With DFT (r2SCAN), we obtain for a neutral P vacancy in LaPdGeP (space group P4/nmm) (32-atom cell) a mean density of states in a window of roughly ±0.4 eV centred on E_F of 0.479 states/eV per atom. With DFT (PBEsol), we obtain for TiTaRu₆ (space group P4/mmm, #123) a mean density of states in a window of roughly ±0.4 eV centred on E_F of 1.144 states/eV per atom. Calculations on a neutral Nb vacancy (V_{Nb}) in Mg₂NbRh₄In (space group P4/mmm, #123) (32-atom cell) with hybrid DFT (HSE06) yield a mean density of states in a window of roughly ±0.4 eV centred on E_F of 0.251 states/eV per atom. Calculations on NbSnPb (space group Cc, #9) with DFT (r2SCAN) yield a mean density of states in a window of roughly ±0.4 eV centred on E_F of 0.514 states/eV per atom, a G_Hill of 45.21 GPa, a VRH-averaged elastic modulus E of 117.3 GPa, an energy of mixing ΔE_mix (reference states: NbSn₂ and NbPb₂, both in space group Fddd) of 8.360 meV per atom, a ν_VRH of 0.297 and a polycrystalline longitudinal sound velocity of 3.978 km s⁻¹. Calculations on Pt-site Sc (Sc_{Pt}) (10-fold site) in Pt₃Ge₂ (space group Cmcm, #63) (1 in 18) with DFT (r2SCAN) yield a mean density of states in a window of roughly ±0.4 eV centred on E_F of 0.353 states/eV per atom. Calculations on a neutral Pt-on-Au antisite (site 2 of 2) in PtAu2Zn (space group I-4m2) (32-atom cell) with r²SCAN+SOC yield a mean density of states in a window of roughly ±0.4 eV centred on E_F of 0.293 states/eV per atom. With r²SCAN+SOC, we obtain for La9In3C2 (space group P-3m1) a mean density of states in a window of roughly ±0.4 eV centred on E_F of 0.757 states/eV per atom. Calculations on Sc-site W (W_{Sc}) (9-fold site) in Sc₆Ru₅Sn (space group C2/m, #12) (1 in 12) with HISS yield a mean density of states in a window of roughly ±0.4 eV centred on E_F of 0.254 states/eV per atom. With hybrid DFT (HSE06), we obtain for Mn substituting for Zr (12-fold site) in Zr5Te4 (space group I4/m) (1 in 15) a mean density of states in a window of roughly ±0.4 eV centred on E_F of 0.474 states/eV per atom, a spin polarisation near the Fermi level of -5.83 %, a total spin moment per cell of 3.31 μB and a maximum site-projected spin moment of 4.369 μB. Calculations on Sn substituting for Al (site 1 of 3) in TiAl2 (space group Cmmm) (1 in 24) with hybrid DFT (HSE06) yield a mean density of states in a window of roughly ±0.4 eV centred on E_F of 0.311 states/eV per atom. With DFT (r2SCAN), we obtain for Fe-site Zr (Zr_{Fe}) in iron digermanide (FeGe₂) (space group I4/mcm, #140) (1 in 8) a mean density of states in a window of roughly ±0.4 eV centred on E_F of 0.390 states/eV per atom, a spin polarisation near the Fermi level of -9.11 % and a maximum site-projected spin moment of 2.261 μB. With r²SCAN+D3(BJ), we obtain for S-site Bi (Bi_{S}) (site 2 of 3) in MoVS₃Se (space group Pmm2, #25) (1 in 12) a mean density of states in a window of roughly ±0.4 eV centred on E_F of 0.500 states/eV per atom.